Simulation summary

Crystal & System & Method & Mean bond length from Ga to the ligand's alcohol OH [Å] & Mean bond length from Ga to water [Å] & Number of hydrogen bonds donated to the outer waters & Number of hydrogen bonds accepted from the outer waters \\
\hline
[Ga(C$_2$H$_6$O$_2$)(H$_2$O)$_4$]³⁺ complex in water & octahedral, singlet, ligand bound by 2 alcohol OH, protonated at coordinated alcohol O ×2; ligand, in any protonation state: ethylene glycol & B3LYP-D4/C-PCM with 12 explicit outer waters & 2.018 & 1.988 & 10 & 1 \\